LDA gives tetragonal RbCuFCl2(1 0 0) (I4/mcm) (7.3 Å slab) (remark: doubtful: it includes the strain energy of another functional's geometry) a surface energy γ of 0.3 J/m².

HSEsol predicts that tetragonal RhNi3Al4(1 1 0) (P4/mmm) (6.1 Å slab) (remark: doubtful: it includes the strain energy of another functional's geometry) has a surface energy γ of 2.0 J/m².

rVV10 gives tetragonal Co5Si(1 0 1) (P4/mmm) (9.9 Å slab) (remark: doubtful: it includes the strain energy of another functional's geometry) a surface energy γ of 2.4 J/m².

LDA gives monoclinic InHBr(0 0 1) (C2/m) (13.4 Å slab) (remark: doubtful: it includes the strain energy of another functional's geometry) a surface energy γ of 0.2 J/m².

HSE06 predicts that tetragonal Pd4Te(0 0 1) (P-42_1c) (11.5 Å slab) (remark: doubtful: it includes the strain energy of another functional's geometry) has a surface energy γ of 1.2 J/m².

TM gives rhombohedral ordered Mg0.4Cd0.6S0.2Te0.8(11-20) (R3m) (4.5 Å slab) (remark: doubtful: it includes the strain energy of another functional's geometry) a surface energy γ of 0.3 J/m².

mBEEF predicts that tetragonal K2CdGeSe4(1 0 0) (I-42m) (11.9 Å slab) (remark: doubtful: it includes the strain energy of another functional's geometry) has a surface energy γ of 0.2 J/m².

PBEsol+U gives the (001) surface of wolframite-type FeVO4 (P2/c) (9.5 Å film) (remark: not the ground state; doubtful: it includes the strain energy of another functional's geometry) a surface energy γ of 1.2 J/m².

PBEsol gives monoclinic Ca3YZr2N6(0 1 0) (C2/m) (15.1 Å slab) a surface energy γ of 2.0 J/m².

HSE06 gives trigonal Ta3W2Mo(11-20) (P3m1) (9.1 Å slab) (remark: doubtful: it includes the strain energy of another functional's geometry) a surface energy γ of 3.0 J/m².

PBEsol gives the (001) surface of LaNiAu2 (Cmcm) (3.7 Å film) a surface energy γ of 1.4 J/m².

LDA gives the (1 0 1) facet of tetragonal palladium monosulfide (PdS) (P4_2/mmc) (15.1 Å slab) (remark: doubtful: it includes the strain energy of another functional's geometry) a surface energy γ of 0.8 J/m².

r²SCAN+rVV10 gives the (110) surface of ZrCuGa (F-43m) (12.5 Å film) a surface energy γ of 2.3 J/m².

MACE-MPA-0 (machine-learned potential) gives cubic PdAuIn2(1 1 0) (Fm-3m) (9.4 Å slab) a surface energy γ of 0.4 J/m².

LDA gives tetragonal TiNb2Ru3(1 1 0) (P4/mmm) (10.7 Å slab) (remark: doubtful: it includes the strain energy of another functional's geometry) a surface energy γ of 2.7 J/m².

HISS predicts that orthorhombic Ag2In(0 0 1) (Pnma) (13.2 Å slab) (remark: doubtful: it includes the strain energy of another functional's geometry) has a surface energy γ of 0.9 J/m².

HSE06 gives tetragonal WPt8(0 0 1) (I4/mmm) (3.9 Å slab) (remark: doubtful: it includes the strain energy of another functional's geometry) a surface energy γ of 2.1 J/m².

SevenNet-l3i5 (machine-learned potential) predicts that orthorhombic K3H2F(1 0 0) (Immm) (3.9 Å slab) has a surface energy γ of 0.3 J/m².

PBEsol+D3(BJ) predicts that tetragonal ordered AlP0.25As0.5Sb0.25(1 0 0) (I-42m) (14.4 Å slab) (remark: doubtful: it includes the strain energy of another functional's geometry) has a surface energy γ of 1.3 J/m².

PET-OMAD-S (machine-learned potential) predicts that monoclinic Zn6S5Te(1 0 0) (C2) (17.4 Å slab) has a surface energy γ of 0.5 J/m².

PET-MAD-S 1.6 (machine-learned potential) predicts that monoclinic ordered PbS0.5Te0.5(0 0 1) (C2/m) (21.5 Å slab) has a surface energy γ of 0.3 J/m².

r2SCAN predicts that tetragonal La3Ni2N3P2(1 0 0) (I4/mmm) (5.7 Å slab) has a surface energy γ of 1.6 J/m².

WC gives rhombohedral BiAs3(0001) (R-3m) (11.0 Å slab) (remark: doubtful: it includes the strain energy of another functional's geometry) a surface energy γ of 0.2 J/m².

MACE-MPA-0 (machine-learned potential) gives hexagonal Pd2Sn(10-10) (P-62m) (12.8 Å slab) a surface energy γ of 1.2 J/m².

r2SCAN predicts that hexagonal NbInS2(11-20) (P-6m2) (8.2 Å slab) has a surface energy γ of 1.2 J/m².

HSE06 gives tetragonal Mg2YAu2(1 0 0) (I4/mmm) (6.1 Å slab) (remark: doubtful: it includes the strain energy of another functional's geometry) a surface energy γ of 1.0 J/m².

HSE06 predicts that rhombohedral Mg2Pb3S3Se2(11-20) (R3m) (8.1 Å slab) (remark: doubtful: the cells may differ in a second way, such as a distortion that only some of them made, so their differences needn't come from the stated change) has a surface energy γ of 0.3 J/m².

mBEEF gives monoclinic Cu2ZrS3(1 1 0) (C2/m) (10.9 Å slab) (remark: doubtful: it includes the strain energy of another functional's geometry) a surface energy γ of 0.5 J/m².

SevenNet-l3i5 (machine-learned potential) gives the (100) surface of CoGaGe (P4/nmm) (9.8 Å film) a surface energy γ of 0.8 J/m².

MACE-MPA-0 (machine-learned potential) gives tetragonal Hf3MoRu2(1 1 0) (P4/mmm) (6.8 Å slab) a surface energy γ of 2.2 J/m².

PBEsol gives monoclinic NiAu5In4(1 1 0) (C2/m) (11.8 Å slab) a surface energy γ of 0.9 J/m².

r2SCAN gives trigonal Co3PdNi2(11-20) (P3m1) (6.3 Å slab) a surface energy γ of 2.1 J/m².